{"compound": "Li2BaCdBi2", "space_group": "Amm2", "method": "r²SCAN", "mass per unit volume [g/cm^3]": 6.22, "decomposition energy (negative if stable) [meV atom⁻¹]": 15, "energy of cohesion [eV per atom]": 2.49}
{"compound": "Ce2Rh3Si5", "space_group": "Ibam", "method": "PBE", "mass per unit volume [g/cm^3]": 7.14, "decomposition energy (negative if stable) [meV atom⁻¹]": -30, "energy of cohesion [eV per atom]": 5.84, "N(E_F) [per eV per atom]": 0.59}
{"compound": "ZrPt", "space_group": "Pm-3m", "method": "PBE", "mass per unit volume [g/cm^3]": 12.59, "energy of cohesion [eV per atom]": 6.79, "N(E_F) [per eV per atom]": 1.04}
{"compound": "Ni2Te", "space_group": "P4/nmm, no. 129", "method": "r²SCAN+rVV10", "mass per unit volume [g/cm^3]": 9.32, "decomposition energy (negative if stable) [meV atom⁻¹]": 95, "energy of cohesion [eV per atom]": 4.15, "N(E_F) [per eV per atom]": 0.75}
{"compound": "CeGeIr", "space_group": "Pnma, no. 62", "method": "r²SCAN", "mass per unit volume [g/cm^3]": 11.44, "decomposition energy (negative if stable) [meV atom⁻¹]": 29, "energy of cohesion [eV per atom]": 5.90, "N(E_F) [per eV per atom]": 0.64}
{"compound": "ThFe12", "space_group": "P6/mmm", "method": "r²SCAN", "mass per unit volume [g/cm^3]": 8.55, "decomposition energy (negative if stable) [meV atom⁻¹]": 98, "energy of cohesion [eV per atom]": 4.66, "N(E_F) [per eV per atom]": 0.49}
{"compound": "H5KMn2", "space_group": "P321, no. 150", "method": "r²SCAN", "mass per unit volume [g/cm^3]": 2.12, "energy of cohesion [eV per atom]": 2.40}
{"compound": "LiNdS2", "space_group": "P4/nmm, no. 129", "method": "r²SCAN", "mass per unit volume [g/cm^3]": 3.78, "decomposition energy (negative if stable) [meV atom⁻¹]": 128}
{"compound": "UPdSb", "space_group": "P63/mmc", "method": "r²SCAN+rVV10", "mass per unit volume [g/cm^3]": 11.09, "decomposition energy (negative if stable) [meV atom⁻¹]": -16, "energy of cohesion [eV per atom]": 5.11, "N(E_F) [per eV per atom]": 0.47}
{"compound": "AsCsSr", "space_group": "P4/nmm, no. 129", "method": "r²SCAN+rVV10", "mass per unit volume [g/cm^3]": 4.04, "decomposition energy (negative if stable) [meV atom⁻¹]": -60, "energy of cohesion [eV per atom]": 2.95}
{"compound": "Ag2Cl6Pt", "space_group": "R-3, no. 148", "method": "PBE", "mass per unit volume [g/cm^3]": 4.06, "decomposition energy (negative if stable) [meV atom⁻¹]": -63, "energy of cohesion [eV per atom]": 2.66}
{"compound": "LiMnO2", "space_group": "Pnma, no. 62", "measured": "LiMnO2 (orthorhombic, Pmmn): density 4.2 g/cm³", "method": "r²SCAN+U+rVV10", "mass per unit volume [g/cm^3]": 4.28, "decomposition energy (negative if stable) [meV atom⁻¹]": 65}
{"compound": "LiNa2Sn2", "space_group": "I4_1/a, no. 88", "method": "r²SCAN", "mass per unit volume [g/cm^3]": 4.02, "decomposition energy (negative if stable) [meV atom⁻¹]": 88, "energy of cohesion [eV per atom]": 2.27, "N(E_F) [per eV per atom]": 0.29}
{"compound": "Cl4Na2Zn", "space_group": "I-42m, no. 121", "method": "r²SCAN+rVV10", "mass per unit volume [g/cm^3]": 2.10, "decomposition energy (negative if stable) [meV atom⁻¹]": 78, "energy of cohesion [eV per atom]": 3.08}
{"compound": "AsV2", "space_group": "Pmmn, no. 59", "measured": "AsV2 (phase not stated): density 6.39 g/cm³", "method": "PBEsol", "mass per unit volume [g/cm^3]": 7.27, "N(E_F) [per eV per atom]": 0.77}
{"compound": "O8Pb4RaW", "space_group": "I-4, no. 82", "method": "r²SCAN", "mass per unit volume [g/cm^3]": 7.81, "decomposition energy (negative if stable) [meV atom⁻¹]": 51, "energy of cohesion [eV per atom]": 4.97}
{"compound": "BiCr2GdO6", "space_group": "Pmc2_1, no. 26", "method": "r²SCAN", "mass per unit volume [g/cm^3]": 8.25, "decomposition energy (negative if stable) [meV atom⁻¹]": 11, "energy of cohesion [eV per atom]": 5.53}
{"compound": "NiY", "space_group": "P6_3/mmc, no. 194", "method": "PBE", "mass per unit volume [g/cm^3]": 5.83, "decomposition energy (negative if stable) [meV atom⁻¹]": 87, "energy of cohesion [eV per atom]": 4.83, "N(E_F) [per eV per atom]": 0.55}
{"compound": "HfTi2Ni9", "space_group": "R3m", "method": "r²SCAN", "mass per unit volume [g/cm^3]": 9.41, "decomposition energy (negative if stable) [meV atom⁻¹]": 15, "energy of cohesion [eV per atom]": 5.26, "N(E_F) [per eV per atom]": 0.26}
{"compound": "Ag4ClO4V", "space_group": "P4/nmm, no. 129", "method": "r²SCAN", "mass per unit volume [g/cm^3]": 5.47, "decomposition energy (negative if stable) [meV atom⁻¹]": 126, "energy of cohesion [eV per atom]": 3.89}
{"compound": "CsF6LaPb", "space_group": "P3, no. 143", "method": "r²SCAN+rVV10", "mass per unit volume [g/cm^3]": 6.53, "decomposition energy (negative if stable) [meV atom⁻¹]": 19, "energy of cohesion [eV per atom]": 5.03}
{"compound": "Bi2Ir3SbTi3", "space_group": "P3m1, no. 156", "method": "r²SCAN+D4", "mass per unit volume [g/cm^3]": 11.67, "decomposition energy (negative if stable) [meV atom⁻¹]": 55}
{"compound": "FeTi2VO7", "space_group": "P21/c", "method": "r²SCAN+U", "mass per unit volume [g/cm^3]": 4.55, "decomposition energy (negative if stable) [meV atom⁻¹]": 16}
{"compound": "CdCuI3", "space_group": "P-3m1, no. 164", "method": "r²SCAN+rVV10", "mass per unit volume [g/cm^3]": 5.69, "decomposition energy (negative if stable) [meV atom⁻¹]": 44, "energy of cohesion [eV per atom]": 2.42}
{"compound": "Zr4Ta2N3", "space_group": "P4mm", "method": "PBEsol", "mass per unit volume [g/cm^3]": 9.88, "N(E_F) [per eV per atom]": 0.68}
{"compound": "CoNa2O10Si4", "space_group": "P-1, no. 2", "method": "r²SCAN+U", "mass per unit volume [g/cm^3]": 2.89, "decomposition energy (negative if stable) [meV atom⁻¹]": -2}
{"compound": "Cs2F6Te", "space_group": "P3m1, no. 156", "method": "r²SCAN", "mass per unit volume [g/cm^3]": 4.62, "energy of cohesion [eV per atom]": 3.63}
{"compound": "Cu3O20Ru7", "space_group": "Cmmm, no. 65", "method": "r²SCAN", "mass per unit volume [g/cm^3]": 6.55, "decomposition energy (negative if stable) [meV atom⁻¹]": -2, "energy of cohesion [eV per atom]": 4.78, "N(E_F) [per eV per atom]": 0.41}
{"compound": "BCa2Ni2", "space_group": "C2/c, no. 15", "method": "r²SCAN", "mass per unit volume [g/cm^3]": 4.09, "energy of cohesion [eV per atom]": 4.04, "N(E_F) [per eV per atom]": 0.239}
{"compound": "Cd3GaSb3", "space_group": "C222_1, no. 20", "method": "r²SCAN+rVV10", "mass per unit volume [g/cm^3]": 6.25, "decomposition energy (negative if stable) [meV atom⁻¹]": 87, "energy of cohesion [eV per atom]": 2.22, "N(E_F) [per eV per atom]": 0.08}
{"compound": "LiNaO5Si2", "space_group": "C222_1, no. 20", "method": "r²SCAN", "mass per unit volume [g/cm^3]": 2.59, "decomposition energy (negative if stable) [meV atom⁻¹]": 47, "energy of cohesion [eV per atom]": 5.64}
{"compound": "SiTe3Y", "space_group": "P2_1/c, no. 14", "method": "r²SCAN+rVV10", "mass per unit volume [g/cm^3]": 5.50, "energy of cohesion [eV per atom]": 4.21}